DFT results

When the Ti<sub>4</sub>CuZn (110) surface (No. 123) (film thickness 6.2 Å) is calculated with PBEsol, the surface energy per unit area is 2.16 J/m2. When Ti3In2 (R-3m) is calculated with PBEsol, the near-Fermi-level density of states (DOS, window half-width ≈ 0.2 eV) is 0.976 states/eV per atom, the spin polarization ratio near the Fermi energy is -28.30 % and the maximum spin magnetic moment on a single atom is 0.633 Bohr magnetons. When Rh<sub>3</sub>Zn<sub>2</sub>Al (No. 65) is calculated with r2SCAN, the near-Fermi-level density of states (DOS, window half-width ≈ 0.4 eV) is 0.382 states/eV per atom. We ran r2SCAN on a Zn dopant on an As site in Cu<sub>3</sub>AsS<sub>4</sub> (No. 215) (1/8 substitution) and found that its ΔE<sub>sub</sub> is -1.29 eV.